Crystal & Theory & Remark & Result \\
\hline
single Mo adatom on the Cu(111) surface alloy with 25 at.% Ta in the outermost layer & PBEsol & not checked against measurements; the adatom is metastable, as it's lower once it enters or rearranges the surface; the adatom is partly embedded, or the surface buckles under it; functionals disagree on its spin; the added element's arrangement is assumed & lowest hopping diffusion barrier 0.394 eV; E$_a$ for exchange with a surface atom 0.538 eV \\
single Mo adatom on one layer of pseudomorphic Pt on Ir(111) & r²SCAN+rVV10 & not checked against measurements; functionals disagree on its spin; the added element's arrangement is assumed & lowest hopping diffusion barrier 0.157 eV \\
Co self-adatom on Co(0001) with 25 at.% Ge in the outermost layer & RPBE & not checked against measurements; the added element's arrangement is assumed & lowest hopping diffusion barrier 0.395 eV; E$_a$ for exchange with a surface atom 0.918 eV \\
Mo self-adatom on Mo(110) with 25 at.% Ru in the outermost layer & RPBE & not checked against measurements; the added element's arrangement is assumed & lowest hopping diffusion barrier 0.841 eV \\
isolated Cu adatom on 2 ML of pseudomorphic Mo on W(110) & RPBE & not checked against measurements; the added element's arrangement is assumed & lowest hopping diffusion barrier 0.194 eV \\
a single Co adatom on Ta(110) under 3% of biaxial tension & PBEsol & not checked against measurements; functionals disagree on its spin & lowest hopping diffusion barrier 0.636 eV \\
isolated Cu adatom on 2 ML of pseudomorphic Pd on Ru(0001) & r²SCAN+rVV10 & not checked against measurements; the added element's arrangement is assumed & lowest hopping diffusion barrier 0.109 eV \\
lone Fe adatom on Ti-terminated TiN(111) with nothing else adsorbed & r²SCAN+rVV10 & this method missed its lab check on barriers; functionals disagree on its spin; the slab's magnetism may be an artefact & lowest hopping diffusion barrier 0.130 eV \\
Mo/Rh(100) (single adatom) & PBEsol & the same calculation in r2SCAN+rVV10 missed its lab check on barriers & lowest hopping diffusion barrier 1.277 eV; E$_a$ for exchange with a surface atom 1.018 eV \\
lone osmium adatom on monolayer MoS$_2$ & HSE06//r²SCAN+rVV10 & the same calculation in r2SCAN+rVV10 missed its lab check on barriers & lowest hopping diffusion barrier 1.380 eV \\
a single Au adatom on bare tetragonal W2N(001), of the β-Mo2N type & rev-vdW-DF2 & the same calculation in r2SCAN+rVV10 missed its lab check on barriers; the surface is metastable, as it has a lower form & lowest hopping diffusion barrier 0.834 eV; E$_d$ (hopping, second easiest direction) 0.862 eV \\
Ru/Ag(100) (single adatom) & PBEsol & the same calculation in r2SCAN+rVV10 missed its lab check on barriers & lowest hopping diffusion barrier 1.004 eV; E$_a$ for exchange with a surface atom 0.506 eV \\